Formula; Space group; System; Method; Remark; Result
wurtzite MgO with 8 Be for Mg in 16 formula units; -; one special quasirandom structure, stress-free; DFT (LDA); "not checked against measurements; the rock-salt cell is probably only metastable; the wurtzite cell's phonons weren't tested"; energy relative to the rock-salt phase -159.6 meV per formula unit
fluorinated silicate glass (SiOF) containing 7 at.% F (Si36F8O68 cell); -; reaction Si-O + H2 → Si-H + H-O of one molecule with one Si-O bond, site selected for a low-lying product state, Si–O distance 1.63 Å, first shell of 4 O for the attacked Si and 2 Si for the leaving O, Si–O–Si = 123°; r2SCAN+rVV10; "this method missed its lab check on reaction energies; the glass is a bond-switching model"; reaction energy (from the free gas and the empty glass, negative if favourable) 0.74 eV
the gas-phase dissociative ionization e⁻ + Mo(CO)4(OH2) → Mo(CO)3(OH2) + CO⁺ + 2 e⁻; -; -; ωB97M-V//ωB97X-D3(BJ); not checked against measurements; thermochemical threshold energy at 0 K 15.65 eV
alpha-aluminum oxide; -; (N_O–C_O) defect complex, charge 0, spin 1/2, about C1 symmetry, nucleus: Al with 5 O at 1.85 to 2.06 Å, 2.38 Å from the atom with the most spin; DFT-HSE06; the isotropic part lacks core polarization; "isotropic ²⁷Al hyperfine coupling a 38.0 MHz; axial ²⁷Al hyperfine coupling b (A∥ = a + 2b) 7.39 MHz"
diamond cubic silicon; Fd-3m, No. 227; (C_i–N_Si) defect complex, charge +1, atom: N with 3 Si at 1.70 to 1.80 Å, part of the defect; HSE06 ΔSCF on r2SCAN geometries; "such values missed their lab check; one k-point can split like atoms by about 0.3 eV"; core-level N 1s binding-energy shift (relative to N on Si's site at charge -1) 0.84 eV
Co at the coincidence interface of Ru(0001) with TiN(001); -; one solute atom per 1.01 nm², matched at 16:11 surface cells, rotated by 4.3°, TiN strained by 3.1% and -0.2%; RPBE; "the same calculation in r2SCAN missed its lab check; an idealized interface, with no sites tried inside the TiN"; Rice-Wang change in the work of separation per solute atom (negative if embrittling) (solute on the TiN fracture surface) 3.05 eV
amorphous In-Ga-Zn oxide (In:Ga:Zn = 5:1:3); -; "In atom (neighbours O at 2.08, 2.15, 2.16, 2.18 and 2.19 Å; nearest metal Zn at 3.16 Å; 5.02 Å from the defect) at an O vacancy (charge +1; the missing O was bonded to 2 In, 1 Ga and 1 Zn; nearest metals In at 2.1 Å, Zn at 2.3 Å, In at 2.6 Å, In at 3.2 Å and Ga at 3.2 Å)"; DFT-r2SCAN; "a learned potential made the glass; it may ionize in a larger cell; this form is never the stable one in HSE06"; "net s spin on the atom (in its PAW sphere) 0.005 electrons; net p spin on the atom (in its PAW sphere) 0.000 electrons; net d spin on the atom (in its PAW sphere) 0.000 electrons"
gaseous TaCl4(NHtBu)⁺; -; doublet, cation of: (tert-butylamido)tetrachlorotantalum; ωB97X-D3(BJ); the ion is at best metastable; zero-point energy 3.908 eV
gaseous MoCl4(PMe3)2; -; name: tetrachlorobis(trimethylphosphine)molybdenum; r2SCAN-D4//ωB97X-D3(BJ); not checked against measurements; "vertical ionization energy 7.34 eV; adiabatic ionization energy 7.04 eV; vertical electron affinity 2.14 eV; adiabatic electron affinity 2.52 eV; anion vertical detachment energy 2.65 eV"
entrance-channel complex of the gas-phase MoOF4 + SiH(CH3)3 → MoH(O)F3 + SiF(CH3)3 exchange reaction; -; 2S+1 = 1; ωB97X-D3(BJ); -; "Si-F distance (bond that the reaction forms) 3.17 Å; Si-F Mayer bond order (bond that the reaction forms) 0.00"
reaction MoH2(Cp)* → MoH(Cp)* + H* on Si-terminated hexagonal MoSi2(10-11); -; -; rev-vdW-DF2; this method puts whole depositions too far uphill; reaction energy (each species adsorbed separately) -0.19 eV
dissociative electron attachment to gas-phase SiCl(NCO) producing SiCl⁻ and NCO; -; -; PBE0-D3(BJ)//ωB97X-D3(BJ); not checked against measurements; thermochemical threshold energy at 0 K 3.37 eV
α-cristobalite SiO2(101) with 4.9 single silanols per nm²; -; "surface O atom (bonded to Si; accepting an H bond from N, accepting an H bond from O; level with the adsorbate-free surface's top heavy atom) beside reacted Nb(NtBu)(NEt2)3 (turned into C16H41N4Nb (with H2 from the slab, on O)), coverage 0.61 per nm²"; HSE06 ΔSCF on r2SCAN+rVV10 geometries; "its lab check passed, but had no case like this; other products may be lower"; "core-level O 1s binding energy (from the vacuum level of the adsorbate-free surface, calibrated to one measured line) 535.00 eV; core-level O 1s binding-energy shift (relative to the substrate's own line) -2.95 eV"
a-InGaZnO (In:Ga:Zn = 1:4:1); -; "Ga atom (neighbours O at 1.82, 1.87 and 1.89 Å; nearest metal Ga at 2.97 Å; 1.66 Å from the defect) with the most spin in its sphere at an O vacancy (charge +1; the missing O was bonded to 3 Ga and 1 Zn; nearest metals Ga at 1.7 Å, Ga at 2.0 Å, Ga at 2.4 Å, Zn at 2.6 Å and Ga at 3.6 Å)"; DFT-r2SCAN; "not checked against measurements; a learned potential made the glass; this method's Ga and In couplings were 30 to 70% too small in two measured radicals; the isotropic part lacks core polarization; this form is never the stable one in HSE06"; "isotropic ⁶⁹Ga hyperfine coupling 1771 MHz; principal ⁶⁹Ga hyperfine value (smallest in size) 1702 MHz; principal ⁶⁹Ga hyperfine value (middle in size) 1708 MHz; principal ⁶⁹Ga hyperfine value (largest in size) 1903 MHz"
RhF3 adsorbed on Si-terminated MnP-type RhSi(011) (axes b < a < c); -; -; r2SCAN+rVV10//rev-vdW-DF2; the same calculation in rev-vdW-DF2 missed its lab check; "adsorption energy (negative if bound) -5.48 eV; formation energy (against Rh(s), HF(g) and H2(g)) -0.76 eV"
reaction GeHFCl(g) + e⁻ → GeHCl⁺(g) + F⁻(g) + e⁻; -; -; CCSD(T)//ωB97X-D3(BJ); not checked against measurements; thermochemical threshold energy at 0 K 9.89 eV
gas-phase dissociative ionization e⁻ + 4-MeC6H4NH2 → C7H8N⁺ (SMILES Cc1ccc([NH])cc1) + H + 2 e⁻; -; parent molecule: 4-methylaniline; r2SCAN-D4//ωB97X-D3(BJ); -; thermochemical threshold energy at 0 K 11.34 eV
pristine Ru(0001); -; "C atom (in C8H8O2Ru; bonded to H, 2 C and Ru; one of 4 alike) of reacted tricarbonyl(1,3-cyclohexadiene)ruthenium (split into C8H8O2Ru (on Ru) and CO (on Ru)), coverage 0.99 × 10¹⁴ cm⁻²"; RPBE ΔSCF on r2SCAN+rVV10 geometries; "not checked against measurements; other products may be lower; a charge-transfer final state, so the main line may lie higher"; core-level C 1s binding-energy shift (relative to C bonded to H, 2 C and Ru in gaseous Ru(chd)(CO)3, 1.43, 1.51 and 2.22 Å from its heavy neighbours, after adding the adsorbate-free surface's work function) -1.17 eV
fcc Cu symmetric tilt Σ5 (310)/[001] GB with Pd solute; -; one segregated atom for every 0.81 nm² of boundary; RPBE; only its sign in r2SCAN was checked against measurements; Rice-Wang change in the work of separation per solute atom (negative if embrittling) (solute at its most stable site on either fracture surface) 0.29 eV
two-atom system of uncharged Ru and Sb in free space; -; lowest of the calculated electronic states; scalar-relativistic r2SCAN; -; "energy of the next electron configuration found above the lowest (1.8 Å apart) 0.25 eV; energy of the next electron configuration found above the lowest (2 Å apart) 0.20 eV"
beta-magnesium silver antimonide; -; relaxed using the r2SCAN functional; DFT-PBEsol; -; "product ρλ of resistivity and mean free path (constant mean free path, along a) 44.8 ×10⁻¹⁶ Ω m²; product ρλ of resistivity and mean free path (constant mean free path, along c) 55.8 ×10⁻¹⁶ Ω m²; product ρλ of resistivity and mean free path (constant mean free path, from the conductivity's mean over directions) 47.9 ×10⁻¹⁶ Ω m²"
reaction Os(OH)2(g) + e⁻ → Os(OH)⁺(g) + OH(g) + 2e⁻; -; -; CCSD(T)//ωB97X-D3(BJ); "not checked against measurements; a ground state's spin is unsure"; thermochemical threshold energy at 0 K 12.70 eV
bare GaN(10-10); -; "reaction NH3(g) → NH2* + H* (dissociative adsorption; NH2 goes to the Ga atom and H to the N atom) at two top atoms that surface each other across a trough (bare Ga and bare N), cell cross-section 1.32 nm² parallel to the surface"; transition-state theory on RPBE//r2SCAN+rVV10; r2SCAN+rVV10 missed its lab check on barriers; log10 of the rate constant of crossing the barrier in s⁻¹ (from the adsorbed state, 700 °C) 12.4
a-InGaZnO (In:Ga:Zn = 1:3:2); -; O atom (bonded to 1 In, 2 Ga and 1 Zn at 1.89 to 2.30 Å), defect-free, melt-quenched sample 7; LAK on r2SCAN geometries; "such values missed their lab check; a learned potential made the glass; the sign means little, as η is near 1"; quadrupole coupling C_Q of ¹⁷O -1.62 MHz